Calculated properties

Calculations on one CO molecule on free-standing monolayer 1H-MoS2 with a vacancy of one Mo and all its six S neighbours (chemisorbed) with r2SCAN+rVV10 (remark: one such state, which may not be the lowest) yield a maximum displacement d_max of any atom in the sheet of 0.20 Å, a total spin moment Ms of 0.00 μB, a largest counter-aligned local moment, magnitude within its PAW sphere of 0.52 μB and a max. local moment magnitude (PAW sphere) of 0.56 μB.